Calculated properties

Formula & Space group & System & Functional & Remark & Result \\
\hline
HfZrO$_{4}$ (HZO) & P$\bar{1}$ & Co replacing Hf, alloy with ordered site occupancies & DD-RSH-CAM & this charge state isn't settled & nearest-neighbor Co-O distance (charge state +3) 1.77 angstrom; off-center distance of the Co dopant, charge state +3 0.63 angstrom \\
rhombohedral LAO & - & Co replacing Al & HSE06 & - & nearest-neighbor Co-O distance (charge state +2) 1.82 angstrom; off-center distance of the Co dopant, charge state +2 0.00 angstrom; nearest-neighbor Co-O distance (charge state +1) 1.86 angstrom; off-center distance of the Co dopant, charge state +1 0.00 angstrom; nearest-neighbor Co-O distance (charge state 0) 1.91 angstrom; off-center distance of the Co dopant, charge state 0 0.00 angstrom \\